Simulation summary

We ran optB88-vdW//r2SCAN+rVV10 on the reaction AlMe3 → AlMe2* + Me* (AlMe3 = trimethylaluminium) at a full inhibitor layer of acetic acid (bound by AcOH → C2H3O2* + ½ H2; 7.6 per nm²), less one molecule per cell, on bare ruthenium(0001) (surface cell area 1.57 nm²) (remark: not checked against measurements) and found that its energy change of reaction from isolated reactants to adsorbed products is -1.50 eV.
When the bond scission of adsorbed MoO(CH2CHCH2) that gives Mo(CH2CHCH2)* and O* on molybdenum (110) is calculated with optB88-vdW//rev-vdW-DF2 (remark: this method puts whole depositions too far uphill), the energy of reaction with all species adsorbed separately is 0.12 eV.